Calculated properties

amorphous Si2N2O surface carrying 1.7 NH2, 3.4 OH and 3.4 NH per nm², with 5.1 HCl per nm² adsorbed, 1.18 nm^2 surface supercell | r2SCAN+rVV10 (remark: a rebuilt layer, which a real surface needn't reach; from a provisional projection; one patch of a glass that a learned potential made; the starting surface has a lower form) | mean H-N ICOHP (added H bonded to 1 N): -8.35 eV | mean H-N bond order ICOBI (added H bonded to 1 N): 0.78